(-111) surface of β-ZrF4, ligand transfer F* + Al(CH3)3 → CH3* + AlF(CH3)2, which hands CH3 to a top Zr atom (originally bonded to 6 F), 1.80 nm² cell | RPBE//r²SCAN+rVV10 (remark: r2SCAN+rVV10 missed its lab check on barriers; a higher saddle may lie on the way; a lower path may exist) | intrinsic barrier from the adsorbed state: 0.61 eV | transition-state energy relative to the separated reactants: 0.75 eV | backward barrier from the adsorbed product state: 0.68 eV
otherwise H-covered Ge(111), reaction I* + H* → HI(g) (recombinative desorption) at two neighbouring top atoms (Ge-I and Ge-H), 1.25 nm² cell | rev-vdW-DF2//r²SCAN+rVV10 (remark: r2SCAN+rVV10 missed its lab check on barriers; no saddle was found) | activation energy Ea: 2.26 eV
4H-SiC(0001):H, reaction SiH4(g) + H* → SiH3* + H2(g) (exchange with a surface group; the molecule's Si atom gives one of its own H atoms to the leaving group, and takes the surface's) at a surface Si atom, 0.98 nm² cell | ωB97M-V//r²SCAN+rVV10 with a CCSD(T) cluster correction (remark: not checked against measurements) | forward reaction barrier from the adsorbed state: 2.57 eV | transition-state energy relative to the separated reactants: 2.40 eV | overall energy barrier including desorption (largest rise from any state to a later one): 2.57 eV
fluorinated wurtzite ZnO(10-10), with 11.9 F per nm², ligand transfer F* + CH3OH → OCH3* + HF, which hands OCH3 to a top Zn atom (originally bonded to 4 F and 1 O), 1.34 nm² cell | rev-vdW-DF2//r²SCAN+rVV10 (remark: r2SCAN+rVV10 missed its lab check on barriers; a higher saddle may lie on the way; the surface is metastable, as it has a lower form) | intrinsic barrier from the adsorbed state: 0.46 eV | transition-state energy relative to the separated reactants: -0.30 eV | backward barrier from the adsorbed product state: 0.08 eV | overall barrier including desorption (largest rise from any state to a later one): 0.67 eV
β-Si3N4(0001) terminated with 6.0 NH2 and 6.0 NH groups per nm², reaction N-Si(SiCl3)(NH2)2* + NH3 → N-Si(NH2)3* + SiHCl3 (co-reactant's ligand exchange; following N-H* + Si2Cl6 → N-Si(SiCl3)Cl2* + HCl and then N-Si(SiCl3)Cl2* + NH3 → N-Si(SiCl3)Cl(NH2)* + HCl and then N-Si(SiCl3)Cl(NH2)* + NH3 → N-Si(SiCl3)(NH2)2* + HCl; the grafted Si is bonded to one NH of the surface; SiCl3 = trichlorosilyl), 1.50 nm² cell | rev-vdW-DF2//r²SCAN+rVV10 (remark: r2SCAN+rVV10 missed its lab check on barriers) | barrier height ΔE‡ referenced to the adsorbed reactant state: 0.58 eV | transition-state energy relative to the separated reactants: 0.17 eV | backward activation energy from the adsorbed product complex: 0.99 eV | overall energy barrier including desorption (largest rise from any state to a subsequent one): 0.60 eV
SiO2(101) (α-cristobalite, 4.9 single silanols/nm²), reaction O-Sn(tBu)(NMe2)2* + H2O → O-Sn(tBu)(NMe2)(OH)* + HNMe2 (co-reactant's ligand exchange; following O-H* + Sn(tBu)(NMe2)3 → O-Sn(tBu)(NMe2)2* + HNMe2; the grafted Sn is bonded to one O of the surface), 1.63 nm² cell | RPBE//r²SCAN+rVV10 (remark: r2SCAN+rVV10 missed its lab check on barriers) | barrier height ΔE‡ referenced to the adsorbed reactant state: 0.38 eV | transition-state energy relative to the separated reactants: 0.10 eV | backward activation energy from the adsorbed product complex: 0.31 eV | overall energy barrier including desorption (largest rise from any state to a subsequent one): 0.38 eV
clean GaAs(001)-β2(2×4), reaction CCl4(g) → CCl3* + Cl* (dissociative adsorption; CCl3 goes to the As atom and Cl to the Ga atom) at a threefold atom at the trench's edge and the dimer atom that it bears (bare Ga and bare As), 2.55 nm² cell | HSE06-D3(BJ)//r²SCAN+rVV10 (remark: r2SCAN+rVV10 missed its lab check on barriers; a carrier lies partly on the slab's underside; a spin crossing wasn't calculated; a structure isn't fully relaxed; its electronic state is in doubt; the path was followed in a higher electronic state) | forward reaction barrier from the adsorbed state: 0.58 eV | transition-state energy relative to the separated reactants: -0.08 eV | reverse reaction barrier: 2.38 eV | overall energy barrier (largest rise from any state to a later one): 0.58 eV
hydroxylated monoclinic HfO2(-111) surface bearing 2.3 terminal OH and 2.3 bridging OH per nm², reaction O-H* + O-ZrCl3* → (O)2ZrCl2* + HCl (later ligand exchange; following O-H* + ZrCl4 → O-ZrCl3* + HCl; the grafted Zr is bonded to two O and one OH of the surface), 1.31 nm² cell | r²SCAN+rVV10 (remark: this method missed its lab check on barriers; a lower path may exist) | Ea: 1.64 eV | backward activation energy from the adsorbed product complex: 0.17 eV | overall energy barrier including desorption (largest rise from any state to a subsequent one): 2.14 eV
clean InAs(001)-(2×4)β2, reaction Ga(C2H5)3(g) → Ga(C2H5)2* + C2H5* (dissociative adsorption) at the two atoms of one dimer (bare As and bare As), the dimer is a top one, 2.96 nm² cell | rev-vdW-DF2//r²SCAN+rVV10 (remark: r2SCAN+rVV10 missed its lab check on barriers) | forward reaction barrier from the adsorbed state: 1.06 eV | transition-state energy relative to the separated reactants: 0.26 eV | reverse reaction barrier: 1.68 eV | overall energy barrier (largest rise from any state to a later one): 1.06 eV
TiN(111) with a complete O monolayer in place of the next N and H on 33% of the O sites, reaction O-H* + InMe3 → O-InMe2* + CH4 (first ligand exchange), 0.93 nm² cell | RPBE//r²SCAN+rVV10 (remark: r2SCAN+rVV10 missed its lab check on barriers) | forward reaction barrier from the adsorbed state: 0.36 eV | transition-state energy relative to the separated reactants: 0.37 eV | backward barrier from the adsorbed products: 1.35 eV
otherwise clean GaP(001)-2×4 with mixed dimers, reaction AsH3(g) + Cl* → AsH2* + HCl(g) (exchange with a surface group; the molecule's H atom bonds to the surface group's Cl atom, and the rest of the molecule stays on the surface) at a surface Ga atom, a neighbouring P bears H, 2.36 nm² cell | r²SCAN+rVV10 (remark: not checked against measurements; the barrier may be largely the molecule's release from another site) | barrier height ΔE‡ referenced to the adsorbed reactant state: 1.21 eV | transition-state energy relative to the separated reactants: 0.35 eV | reverse barrier (from the adsorbed state): 1.29 eV | overall energy barrier including desorption (largest rise from any state to a subsequent one): 1.49 eV
Si32C16O48H32 model of organosilicate glass (SiCOH) in which one bridge in four is CH2, reaction Si-C + HBr → Si-Br + H-C of one molecule with one Si-C bond, at the bond with the lowest transition state found | rev-vdW-DF2 on r²SCAN+rVV10 geometries (remark: barely checked against measurements; the glass is a bond-switching model; probably about 0.2 eV too low, to judge by coupled cluster on molecules) | activation energy relative to the molecule's lowest-energy state next to the bond: 1.39 eV
(111) surface of silicon with every outermost atom terminated by a single hydrogen atom, etch step (*Si)GeF3 → *SiF + GeF2(g) (GeF2 leaving), 1.15 nm² cell | HSE06-D3(BJ)//r²SCAN+rVV10 (remark: r2SCAN+rVV10 missed its lab check on barriers) | reaction barrier: 1.29 eV
clean GaAs (110) facet, reaction AsH3(g) → AsH2* + H* (dissociative adsorption; AsH2 goes to the Ga atom and H to the Sb atom) at two bonded surface atoms (bare Ga and bare Sb), 1.35 nm² cell | RPBE//r²SCAN+rVV10 (remark: r2SCAN+rVV10 missed its lab check on barriers) | forward reaction barrier from the adsorbed state: 1.04 eV | transition-state energy relative to the separated reactants: 1.01 eV | reverse reaction barrier: 0.51 eV
(100) ScF3 at the fivefold site, ligand transfer F* + AlCl(CH3)2 → Cl* + AlF(CH3)2, which hands Cl to a top Sc atom (originally bonded to 5 F; already with 2 Cl in place of as many F), 1.62 nm² cell | rev-vdW-DF2//r²SCAN+rVV10 (remark: r2SCAN+rVV10 missed its lab check on barriers; a lower path may exist; other bonds change too; the barrier may be largely the molecule's release from another site) | intrinsic barrier from the adsorbed state: 1.52 eV | transition-state energy relative to the separated reactants: -0.45 eV | backward barrier from the adsorbed product state: 0.79 eV | overall barrier including desorption (largest rise from any state to a later one): 1.73 eV
Si0.5Ge0.5(001)-(2×1) at the Si in-plane lattice parameter (ε = −2.0%), otherwise clean, reaction SiH2CH3* → SiH2* + CH3* (decomposition of an adsorbed fragment; the group's CH3 moves to a surface Si atom that is two bonds from its site, and its Si atom bonds to a surface Ge atom that is two bonds from its site) at the two atoms of one dimer (Si-SiH2CH3 and Si-H), 2.36 nm² cell | HSE06-D3(BJ)//r²SCAN+rVV10 (remark: r2SCAN+rVV10 missed its lab check on barriers; a lower path may exist; a state with two lone dangling bonds may have a lower, spin-polarized form; may be too high, as neighbouring dimers tilt alike at a saddle; one random arrangement of the alloy; the reference surface relaxed to a lower form) | activation energy Ea: 1.30 eV | reverse reaction barrier: 1.28 eV
hydroxylated hexagonal La2O3(0001), with 10.0 OH per nm², etch step *La + *OH + HF(g) → *La-F + H2O(g) (HF turning OH into H2O), 1.20 nm² cell | RPBE//r²SCAN+rVV10 (remark: not checked against measurements; a higher saddle may lie on the way; the saddle covers only a later part of the step; the surface has many forms, and lower ones may exist; the surface is metastable, as it has a lower form) | barrier height above the first point on the reaction path: 0.38 eV | transition-state energy relative to the separated reactants: -0.80 eV
fluorinated bixbyite In2O3(111) with 3.4 F/nm², ligand transfer F* + Hacac → acac* + HF, which hands acac to a top In atom (originally bonded to 3 O and 3 F), 1.78 nm² cell | rev-vdW-DF2//r²SCAN+rVV10 (remark: r2SCAN+rVV10 missed its lab check on barriers; a barrierless path may exist; no saddle was found; the barrier may be largely the molecule's release from another site; the ligand ends on another atom; the reagent may bind far more strongly at the surface's O) | intrinsic barrier from the adsorbed state: 0.64 eV
Au(111) clean surface, reaction Ti(NMe2)4 → Ti(NMe2)3* + NMe2* (dissociative adsorption), 1.16 nm² cell | r²SCAN+rVV10 (remark: this method missed its lab check on barriers; a lower path may exist) | forward reaction barrier from the adsorbed state: 0.95 eV | transition-state energy relative to the separated reactants: -0.58 eV | reverse reaction barrier: 0.32 eV | overall energy barrier (largest rise from any state to a later one): 0.95 eV
Ni(111) bearing 1.2 terrace Cl per nm², etch step *NiCl + *Cl → NiCl2(g) (the Ni is an adatom, and takes Cl from the terrace), 0.83 nm² cell | RPBE//r²SCAN+rVV10 (remark: not checked against measurements; a higher saddle may lie on the way) | energy barrier: 0.16 eV | backward barrier from the adsorbed product state: 0.37 eV
hydroxylated anatase TiO2(001) with 4.7 terminal OH/nm², reaction O-H* + Ti(C5Me5)(OMe)3 → O-Ti(OMe)3* + C5Me5H (first ligand exchange), 1.28 nm² cell | rev-vdW-DF2//r²SCAN+rVV10 (remark: r2SCAN+rVV10 missed its lab check on barriers; a barrierless path may exist; a lower path may exist) | forward reaction barrier from the adsorbed state: 1.40 eV | transition-state energy relative to the separated reactants: 0.19 eV | backward barrier from the adsorbed products: 0.57 eV | overall energy barrier including desorption (largest rise from any state to a later one): 1.40 eV
hydroxylated α-phase Al2O3(0001) at 15.3 bridging OH per nm², reaction O-H* + GeF4 → O-GeF3* + HF (first ligand exchange), 1.37 nm² cell | rev-vdW-DF2//r²SCAN+rVV10 (remark: r2SCAN+rVV10 missed its lab check on barriers) | barrier height above an intermediate: 0.49 eV | transition-state energy relative to the separated reactants: -0.93 eV | activation energy of the back reaction from an intermediate: 0.30 eV
fluorine-terminated rutile SnO2(110) at 9.3 F nm⁻², ligand transfer F* + AlCl(CH3)2 → Cl* + AlF(CH3)2, which hands Cl to a top Sn atom (originally bonded to 5 O and 1 F), 1.29 nm² cell | RPBE//r²SCAN+rVV10 (remark: r2SCAN+rVV10 missed its lab check on barriers; a barrierless path may exist; a higher saddle may lie on the way; a lower path may exist; a structure isn't fully relaxed; its electronic state is in doubt; other bonds change too; sensitive to the slab's thickness; the path was followed in a higher electronic state; the saddle covers only part of the step) | forward activation energy, relative to the initial state (IS): 1.92 eV | transition-state energy relative to the separated reactants: 0.19 eV
Cl-covered Ge(001)-2×1, reaction GeCl2(g) + Cl* → GeCl3* (insertion in a surface bond) at a surface Sn atom next to Ge, 2.56 nm² cell | ωB97M-V//r²SCAN+rVV10 (remark: not checked against measurements) | forward reaction barrier from the adsorbed state: 0.53 eV | transition-state energy relative to the separated reactants: 0.10 eV | reverse reaction barrier: 0.81 eV | overall energy barrier (largest rise from any state to a later one): 0.53 eV